First-principles data

Compound & Space group & Case & Theory & Remark & Result \\
\hline
PbCo7 & I4/mmm, tetragonal & - & r²SCAN & doubtful & C44 100.4 GPa; ν (Hill average) 0.303; polycrystalline longitudinal elastic wave velocity vl 4.906 km/s; transverse acoustic velocity vT in polycrystalline form 2.608 km/s; ΘD (elastic) 374.0 K \\
Sn2Al4NiY & R-3m, rhombohedral & - & PET-OMat-S (machine-learned potential) & - & C44 39.79 GPa; ν (Hill average) 0.277; polycrystalline longitudinal elastic wave velocity vl 5.045 km/s; transverse acoustic velocity vT in polycrystalline form 2.800 km/s; ΘD (elastic) 334.9 K \\
Cu3Ag2 & I4/mmm, tetragonal & - & EAM (force field) & - & C44 57.89 GPa; ν (Hill average) 0.387; polycrystalline longitudinal elastic wave velocity vl 4.058 km/s; transverse acoustic velocity vT in polycrystalline form 1.742 km/s; ΘD (elastic) 241.0 K \\
SrHfSb2 & R-3m & - & MACE-MPA-0 (machine-learned potential) & - & C44 42.96 GPa; ν (Hill average) 0.248; polycrystalline longitudinal elastic wave velocity vl 3.662 km/s; transverse acoustic velocity vT in polycrystalline form 2.119 km/s; ΘD (elastic) 224.6 K \\
W2HfTa & Fm-3m, cubic & lattice fixed to that of TaNbW2 & vdW-DF2 & - & C44 74.61 GPa; ν (Hill average) 0.359; polycrystalline longitudinal elastic wave velocity vl 4.344 km/s; transverse acoustic velocity vT in polycrystalline form 2.034 km/s; ΘD (elastic) 260.0 K \\
WFeNi6 & P4/mmm & - & PET-OMat-S (machine-learned potential) & - & C44 127.7 GPa; ν (Hill average) 0.313; polycrystalline longitudinal elastic wave velocity vl 5.574 km/s; transverse acoustic velocity vT in polycrystalline form 2.908 km/s; ΘD (elastic) 428.7 K \\
MoCrV2 & P4/mmm, tetragonal & - & HISS & - & C44 -148.8 GPa \\
Ge5SnS5Se & P3m1, trigonal & - & MACE-MPA-0 (machine-learned potential) & - & C44 21.97 GPa; ν (Hill average) 0.305; polycrystalline longitudinal elastic wave velocity vl 3.629 km/s; transverse acoustic velocity vT in polycrystalline form 1.920 km/s; ΘD (elastic) 227.0 K \\
AlPt5Ge & P4/mmm, tetragonal & lattice fixed to that of Pt5InGe & PET-OMAD-S (machine-learned potential) & - & C44 74.25 GPa; ν (Hill average) 0.331; polycrystalline longitudinal elastic wave velocity vl 3.958 km/s; transverse acoustic velocity vT in polycrystalline form 1.989 km/s; ΘD (elastic) 263.1 K \\
Zn2PtSi & P63/mmc, hexagonal & - & PET-OMat-S (machine-learned potential) & - & C44 25.98 GPa; ν (Hill average) 0.370; polycrystalline longitudinal elastic wave velocity vl 4.315 km/s; transverse acoustic velocity vT in polycrystalline form 1.958 km/s; ΘD (elastic) 263.6 K \\
Zr2Ba2N5 & P4/mmm, tetragonal & lattice fixed to that of Ba2Zr2O5 & SevenNet-0 (machine-learned potential) & - & C44 47.32 GPa; ν (Hill average) 0.362; polycrystalline longitudinal elastic wave velocity vl 5.299 km/s; transverse acoustic velocity vT in polycrystalline form 2.461 km/s; ΘD (elastic) 321.2 K \\
Sb4Se3 & R-3m, rhombohedral & - & r²SCAN+D3(BJ) & - & C44 25.70 GPa; ν (Hill average) 0.252 \\